Computed values

compound  system  functional  remark  thermochemical threshold energy at 0 K [eV]
the gas-phase dissociative ionization e⁻ + AlH2(NHMe) → AlH2⁺ + NHMe + 2 e⁻  -  PBE0-D3(BJ)//ωB97X-D3(BJ)  not checked against measurements  11.33
Cl⁻ production by DEA to gas-phase Si2Cl6 with Si(SiCl3)Cl2 as the neutral fragment  -  B2GP-PLYP-D3(BJ)//ωB97X-D3(BJ)  not checked against measurements  1.02
gas-phase dissociative electron attachment e⁻ + SnCl3(OEt) → SnCl3 + OEt⁻  -  r2SCAN-D4//ωB97X-D3(BJ)  not checked against measurements  1.30
gas-phase negative ion formation via e⁻ + YF3 → YF2⁻ + F  -  CCSD(T)//ωB97X-D3(BJ)  not checked against measurements  5.35
the gas-phase dissociative electron attachment e⁻ + ZrCl(NH2) → Zr(NH2) + Cl⁻  -  CCSD(T)//ωB97X-D3(BJ)  not checked against measurements; a ground state's spin is unsure  1.51
F⁺ + S + 2e⁻ channel in the electron ionization of gas-phase SF  -  PBE0-D3(BJ)//ωB97X-D3(BJ)  not checked against measurements  21.06
H⁻ formation from gaseous BH3(PH3) by electron-induced ion-pair dissociation, leaving BH2(PH3)⁺  -  CCSD(T)//ωB97X-D3(BJ)  not checked against measurements  9.82
gas-phase ion-pair formation e⁻ + TiPhCl3 → TiCl3⁻ + Ph⁺ + e⁻  -  B2GP-PLYP-D3(BJ)//ωB97X-D3(BJ)  not checked against measurements  9.09
gas-phase dissociative electron attachment e⁻ + AlMe(NHMe) → Al(NHMe) + CH3⁻  -  B2GP-PLYP-D3(BJ)//ωB97X-D3(BJ)  not checked against measurements  1.72
InH3⁻ + AsH3 channel of dissociative attachment to InH3(AsH3) in the gas phase  -  CCSD(T)//ωB97X-D3(BJ)  not checked against measurements  -0.26
EI fragmentation HfF4(CO) + e⁻ → [CO]⁺ + HfF4 + 2e⁻ (gas phase)  -  ωB97M-V//ωB97X-D3(BJ)  not checked against measurements  14.51
gas-phase reaction e + (InF3)2 → e + InF3⁺ + InF3⁻  -  PBE0-D3(BJ)//ωB97X-D3(BJ)  not checked against measurements  12.23
the gas-phase dissociative ionization e⁻ + Al(SiH3) → Al + SiH3⁺ + 2 e⁻  -  B2GP-PLYP-D3(BJ)//ωB97X-D3(BJ)  not checked against measurements  10.40
the gas-phase dissociative electron attachment e⁻ + Mo(NtBu)Br2 → MoBr2 + NtBu⁻  -  r2SCAN-D4//ωB97X-D3(BJ)  not checked against measurements  4.57
gas-phase dissociative electron attachment e⁻ + Ta(CH2Ph)Cl4 → TaCl4 + CH2Ph⁻  -  B2GP-PLYP-D3(BJ)//ωB97X-D3(BJ)  not checked against measurements  1.43
gas-phase dissociative electron attachment e⁻ + TaEtCl3 → TaCl3 + C2H5⁻  -  PBE0-D3(BJ)//ωB97X-D3(BJ)  not checked against measurements; a ground state's spin is unsure  3.11
the gas-phase dissociative electron attachment e⁻ + Hf(SiH3)Cl3 → HfCl3 + SiH3⁻  -  PBE0-D3(BJ)//ωB97X-D3(BJ)  not checked against measurements  1.30
gas-phase dissociative electron attachment e⁻ + MoO2Cl2(OMe2) → MoO2Cl(OMe2)⁻ (as loosely held pieces) + Cl  -  r2SCAN-D4//ωB97X-D3(BJ)  not checked against measurements; a ground state's spin is unsure  2.25
gas-phase dissociative electron attachment e⁻ + InMe2Cl → InMe2 + Cl⁻  -  ωB97M-V//ωB97X-D3(BJ)  not checked against measurements  0.77
SH⁻ formation from Nb(SH)4 by gas-phase DEA with loss of neutral Nb(SH)3  -  B2GP-PLYP-D3(BJ)//ωB97X-D3(BJ)  not checked against measurements  1.44
CO⁺ + NH + 2e⁻ channel in electron ionization of gas-phase HNCO  parent molecule: isocyanic acid  CCSD(T)//ωB97X-D3(BJ)  -  17.62
gas-phase dissociative electron attachment e⁻ + SiMeCl → SiCl⁻ + CH3  -  CCSD(T)//ωB97X-D3(BJ)  not checked against measurements  1.88
AlCl2⁻ + SiH3 channel of dissociative attachment to Al(SiH3)Cl2 in the gas phase  -  B2GP-PLYP-D3(BJ)//ωB97X-D3(BJ)  not checked against measurements  0.73
the gas-phase ion-pair formation e⁻ + Mo(CO)5(PH3) → Mo(CO)4(PH3)⁻ + CO⁺ + e⁻  -  PBE0-D3(BJ)//ωB97X-D3(BJ)  not checked against measurements  14.15